{"formula": "AgO", "sg": "P42/mmc", "xc": "DFT (r2SCAN)", "density [g/cm3]": 7.08, "measured": "AgO (P21/c): density 7.44 g/cm³ (293 K)"}
{"formula": "CaNiAl", "sg": "Pbcm", "xc": "DFT (r2SCAN)", "Ca 3d projected DOS at the Fermi level (states/eV per Ca atom)": 0.34, "Ni 3d projected DOS at the Fermi level (states/eV per Ni atom)": 0.30, "Al 3p projected DOS at the Fermi level (states/eV per Al atom)": 0.37}